Q: What does LDA give for VTaO4 in Cmmm, No. 65?
A: The mean atomic volume is 10.6 A^3/atom.